Ba3CoCu2La6 in P-31m by r2SCAN (remark: doubtful: the cell and its end members may not have kept one structure) => enthalpy of mixing ΔH_mix from the P-3m1 end members BaLa2Co and BaLa2Cu -27.05 meV/atom